one-shot HSE06 on r²SCAN+rVV10 orbitals and geometries run on slab model of the monoclinic Hf0.5Zr0.5O2 (-111) surface (P21/c, free-standing, 6 cation layers), alternate hafnium and zirconium planes, bare faces, 1 zinc in place of hafnium and 1 oxygen vacancy per 44 Å² cell, dopants in the second cation layer (remark: not checked against measurements) finished: E_sol relative to wurtzite ZnO (taken up) and monoclinic HfO2 (given off) = 1.704 eV per Zn
r²SCAN+rVV10 run on (100)-oriented freestanding β-Ga2O3 (C2/m) film 6 cation layers thick, indexed on a 12.2 × 3.0 × 5.8 Å cell, 2×1 cell, bare, 2 Zn for Ga and 1 O vacancy per 35 Å² cell, dopants in the middle layers (remark: not checked against measurements) finished: solution energy (taking up wurtzite ZnO and giving off β-Ga2O3) = 0.909 eV per Zn, absolute difference in vacuum-level step between the doped and undoped films = 0.12 eV